Simulation summary

gaseous Ir(EtCp)(CO), name: carbonyl(ethylcyclopentadienyl)iridium; r²SCAN-D4//ωB97X-D3(BJ) (remark: not checked against measurements; a ground state's spin is unsure); ionisation energy (vertical): 7.05 eV; AIE: 6.82 eV; EA_v: 1.24 eV; EA_adiab: 1.59 eV
gaseous Si(NSi2H6), name: (disilylamido)silicon; B2GP-PLYP-D3(BJ)//ωB97X-D3(BJ) (remark: not checked against measurements); ionisation energy (vertical): 6.64 eV; AIE: 6.25 eV; EA_v: 0.49 eV; EA_adiab: 0.81 eV; vertical detachment energy (VDE) of the anion: 1.08 eV
gaseous BH3(NCMe), name: (acetonitrile)trihydridoboron; PBE0-D3(BJ)//ωB97X-D3(BJ) (remark: not checked against measurements); ionisation energy (vertical): 10.08 eV; AIE: 8.63 eV; EA_adiab: 0.17 eV; vertical detachment energy (VDE) of the anion: 1.52 eV
gaseous ZrCl3(OPh), name: trichloro(phenoxo)zirconium; r²SCAN-D4//ωB97X-D3(BJ) (remark: not checked against measurements); ionisation energy (vertical): 8.76 eV; AIE: 8.34 eV; EA_v: 0.61 eV; EA_adiab: 1.28 eV; vertical detachment energy (VDE) of the anion: 2.08 eV
gaseous SiF2Cl2, name: dichlorodifluorosilane; r²SCAN-D4//ωB97X-D3(BJ) (remark: this method's mean absolute error is over its lab check's limit); ionisation energy (vertical): 12.02 eV; EA_adiab: 0.64 eV
gaseous GaCl2, name: gallium dichloride; PBE0-D3(BJ)//ωB97X-D3(BJ) (remark: not checked against measurements); ionisation energy (vertical): 9.34 eV; AIE: 8.18 eV; EA_v: 2.33 eV; EA_adiab: 2.98 eV; vertical detachment energy (VDE) of the anion: 3.53 eV
gaseous LiCl, name: lithium chloride; CCSD(T)//ωB97X-D3(BJ) (remark: not checked against measurements); ionisation energy (vertical): 9.95 eV; AIE: 9.64 eV; EA_v: 0.54 eV; vertical detachment energy (VDE) of the anion: 0.61 eV
gaseous Sn(nBu)Cl2, name: butyldichlorotin; r²SCAN-D4//ωB97X-D3(BJ) (remark: not checked against measurements); ionisation energy (vertical): 8.27 eV; AIE: 7.32 eV; EA_v: 2.21 eV; EA_adiab: 2.98 eV; vertical detachment energy (VDE) of the anion: 3.26 eV
gaseous ZrCp(NH2), name: amido(cyclopentadienyl)zirconium; CCSD(T)//ωB97X-D3(BJ) (remark: not checked against measurements); ionisation energy (vertical): 5.83 eV; AIE: 5.80 eV; EA_v: 0.25 eV
gaseous NbOCl, name: chlorooxoniobium; ωB97M-V//ωB97X-D3(BJ) (remark: not checked against measurements); ionisation energy (vertical): 8.03 eV; AIE: 7.90 eV; EA_v: 1.43 eV; EA_adiab: 1.63 eV; vertical detachment energy (VDE) of the anion: 1.75 eV
gaseous SbOF3, name: trifluorooxoantimony; ωB97M-V//ωB97X-D3(BJ) (remark: not checked against measurements); ionisation energy (vertical): 12.14 eV; AIE: 11.52 eV; EA_v: 1.81 eV; EA_adiab: 2.94 eV; vertical detachment energy (VDE) of the anion: 4.48 eV
gaseous Ge(NH2)2, name: diamidogermanium; B2GP-PLYP-D3(BJ)//ωB97X-D3(BJ) (remark: not checked against measurements); ionisation energy (vertical): 9.24 eV; AIE: 8.64 eV
gaseous LaHCl2, name: dichlorohydridolanthanum; CCSD(T)//ωB97X-D3(BJ) (remark: not checked against measurements); ionisation energy (vertical): 9.48 eV; AIE: 8.74 eV; EA_v: 1.20 eV; EA_adiab: 1.29 eV; vertical detachment energy (VDE) of the anion: 1.39 eV
gaseous SnMeF2, name: difluoro(methyl)tin; B2GP-PLYP-D3(BJ)//ωB97X-D3(BJ) (remark: not checked against measurements); ionisation energy (vertical): 9.32 eV; AIE: 8.35 eV; EA_v: 2.33 eV; EA_adiab: 2.87 eV; vertical detachment energy (VDE) of the anion: 3.17 eV
gaseous Sb(NH2)2, name: diamidoantimony; PBE0-D3(BJ)//ωB97X-D3(BJ) (remark: not checked against measurements); ionisation energy (vertical): 6.92 eV; AIE: 6.45 eV; EA_v: 0.28 eV; EA_adiab: 0.84 eV; vertical detachment energy (VDE) of the anion: 1.05 eV
gaseous AlCpCl, name: chloro(cyclopentadienyl)aluminium; PBE0-D3(BJ)//ωB97X-D3(BJ) (remark: not checked against measurements); ionisation energy (vertical): 7.18 eV; AIE: 5.93 eV; EA_v: 0.78 eV; adiabatic electron affinity (rearranged anion): 1.69 eV; anion vertical detachment energy (after anion rearrangement): 2.88 eV